First-principles data

rhombohedral AlInO₃ [R32], +1.6% biaxial strain in the (11-20) plane, other dimensions held by HSE06@PBE → computed E_gap 3.9 eV
tetragonal ZrO₂ [P4₂/nmc], +1% uniaxial strain along [001], other dimensions held by HSE06@PBE → computed E_gap 6.1 eV [lab value: unstrained ZrO2 (tetragonal, P42/nmc): band gap = 5.8 eV]
rhombohedral InBa₂SbO₆ [R3̄], on the lattice of Ba2BiSbO6 by HSE06@PBE → computed E_gap 1.2 eV
orthorhombic Zn₃CdS₂Te₂ [Cmm2], +2% biaxial strain in the (010) plane, other dimensions held by PBEsol → computed E_gap 0.6 eV